{"compound": "thermal ALD of Rh on Rh(211) using Rh(hfac)(CO)2 followed by CH3OH", "system": "doses: 10 Pa for 2 s then 100 Pa for 10 s, with 5 s purges, hfac: hexafluoroacetylacetonate", "method": "a mean-field microkinetic model on RPBE//rev-vdW-DF2 (worse than guessing on published processes)", "remark": "this model missed its lab check; every site acts as a step edge in the model; the precursor already loosens a ligand as it lands; the model has no sink for the precursor's carbon, so any that stays limits growth; no growth of Rh, with solid C favoured; that may be false, as this functional puts deposition too far uphill; not yet steady", "net number of Rh atoms deposited per unit area per cycle at 100 °C [atoms/nm²]": 0.0093}